Calculations on T-CuLa2O4 (No. 139) (uniaxially strained by +1% along [001]) with PBEsol yield a density of states N(E) averaged over approximately E_F ± 0.2 eV of 0.157 states/eV per atom, a total energy per atom referenced to zero strain of 0.745 meV/atom and a uniaxial stress (tension positive) of 2.031 GPa.

Calculations on MgIn (P4/mmm) (-1% biaxial strain in the (110) plane) with revTPSS yield a density of states N(E) averaged over approximately E_F ± 0.2 eV of 0.386 states/eV per atom, a mean carrier speed at the Fermi energy of 13.00 10⁵ m/s, a total energy per atom referenced to zero strain of 2.045 meV/atom and an average in-plane stress (tensile positive) of -1.067 GPa.